{"compound": "amorphous InGaZnO4", "system": "O atom (bonded to 2 Ga and 1 Zn; 3.03 Å from the defect) at an O vacancy holding one H (charge -1; as H on metal; the missing O was bonded to 1 In, 1 Ga and 1 Zn; nearest metals In at 1.6 Å, Ga at 1.7 Å, Zn at 2.5 Å, Zn at 2.7 Å and Ga at 3.7 Å)", "method": "HSE06 on r2SCAN geometries", "remark": "such values missed their lab check; a learned potential made the glass; metals trap two of the electrons, and in HSE06 such forms are almost never as stable as charge +1", "quadrupole coupling C_Q of ¹⁷O [MHz]": 4.91}